DFT results

When RaBa3SrO(O2)4 (I4mm) is calculated with G0W0@r²SCAN, before the exciton, the calculated band gap by G0W0, before the exciton is 4.12 eV.
When CaAl₂ThO₆ (P2₁/m) is calculated with G0W0@r²SCAN, before the exciton, the calculated band gap by G0W0, before the exciton is 7.49 eV.
When LiTmHfSe₄ (P4₁22) is calculated with G0W0@r²SCAN, before the exciton (remark: 4f levels left out), the calculated band gap by G0W0, before the exciton is 2.56 eV.
We ran G0W0@r²SCAN, before the exciton on chalcopyrite LiGaTe₂ and found that its calculated band gap by G0W0, before the exciton is 2.95 eV.
When TiSn₃O₈ (P2) is calculated with G0W0@r²SCAN, before the exciton, the calculated band gap by G0W0, before the exciton is 4.61 eV.
When BaLaMgSbO₆ (Pc) is calculated with G0W0@r²SCAN, before the exciton, the calculated band gap by G0W0, before the exciton is 5.94 eV.
We ran G0W0@r²SCAN, before the exciton on Rb₂MgHfO₂F₄ (P4/mmm) and found that its calculated band gap by G0W0, before the exciton is 6.24 eV.
When LiMg₃InO₅ (Cmcm) is calculated with G0W0@r²SCAN, before the exciton, the calculated band gap by G0W0, before the exciton is 5.22 eV.
We ran G0W0@r²SCAN, before the exciton on CdAs₂O₆ (P3̄1m) and found that its calculated band gap by G0W0, before the exciton is 4.92 eV.
When Ba₂SnS₄ (P2₁/c) is calculated with G0W0@r²SCAN, before the exciton, the calculated band gap by G0W0, before the exciton is 3.57 eV.
We ran G0W0@r²SCAN, before the exciton on orthorhombic V₂O₅ (Pmmn) and found that its calculated band gap by G0W0, before the exciton is 3.38 eV.
We ran G0W0@r²SCAN, before the exciton on ordered LiGa₀.₈Al₂.₂O₂N₂ (Pmc2₁) and found that its calculated band gap by G0W0, before the exciton is 5.93 eV.
When HgSc2HfS6 (C2/m) is calculated with G0W0@r²SCAN, before the exciton, the calculated band gap by G0W0, before the exciton is 2.77 eV.
We ran G0W0@r²SCAN, before the exciton on AgTh₂V₃O₁₂ (I4₁/amd) and found that its calculated band gap by G0W0, before the exciton is 3.32 eV.
We ran G0W0@r²SCAN, before the exciton on Cs₃TlW₂S₈ (Pc) and found that its calculated band gap by G0W0, before the exciton is 3.53 eV.
We ran G0W0@r²SCAN, before the exciton on Zn₈B₁₂O₂₅ (P4̄3m) and found that its calculated band gap by G0W0, before the exciton is 6.05 eV.
When orthorhombic LaRhO₃ is calculated with G0W0@r²SCAN, before the exciton, the calculated band gap by G0W0, before the exciton is 1.64 eV.
We ran G0W0@r²SCAN, before the exciton on BiRhO₃ (Cmcm) and found that its calculated band gap by G0W0, before the exciton is 1.59 eV.
When BiMgSbO6 (P42nm) is calculated with G0W0@r²SCAN, before the exciton, the calculated band gap by G0W0, before the exciton is 2.17 eV.
We ran G0W0@r²SCAN, before the exciton on Cs₂GeTeSe₂ (C2/m) and found that its calculated band gap by G0W0, before the exciton is 2.37 eV.
When TiV₂MoO₁₀ (P2₁) is calculated with G0W0@r²SCAN, before the exciton, the calculated band gap by G0W0, before the exciton is 3.23 eV.
When orthorhombic CaHfO3 (Pnma) is calculated with G0W0@r²SCAN, before the exciton, the calculated band gap by G0W0, before the exciton is 6.90 eV.
When Li₂Mg₅In₂O₉ (C2/m) is calculated with G0W0@r²SCAN, before the exciton, the calculated band gap by G0W0, before the exciton is 5.64 eV.
When GeSiS₃ (P2₁/c) is calculated with G0W0@r²SCAN, before the exciton, the calculated band gap by G0W0, before the exciton is 3.32 eV.